Computed values

r²SCAN predicts that monoclinic Zr<sub>4</sub>PS<sub>5</sub> (C2/m) has a shear modulus of 47 GPa and a Young's modulus of 117 GPa. r²SCAN predicts that hexagonal NaBeAs (P6<sub>3</sub>/mmc) has a computed band gap of 1.67 eV. GW (G0W0@r2SCAN) gives KTaO3 (Pm-3m) (start: r²SCAN) a computed band gap of 3.89 eV. In the lab, KTaO3 (Pm-3m) shows a band gap of 3.6 eV (perovskite). r²SCAN predicts that Sc4AsSe2 (Cmcm) has a bulk modulus of 86 GPa.